First-principles data

Crystal; Space group; Method; Remark; Result
hexagonal ordered Ba₀.₅Ca₀.₅As; No. 187; LDA; without LO-TO splitting; ω_max(Γ) 229 1/cm
tetragonal ZnPtC₄N₄; No. 132; vdW-DF3-opt1; -; calculated energy gap 4.05 eV